First-principles data

[r²SCAN+rVV10] (2×1) Ge(100) with one hydrogen atom chemisorbed on each atom of the surface dimers, etch step (*Ge)2(*GeH)Ge• + CF4(g) → (*Ge)2(*GeH)GeF + CF3(g) (the dangling bond taking F from CF4), 1.28 nm² slab model: length of the new Ge-F bond in the product = 1.77 Å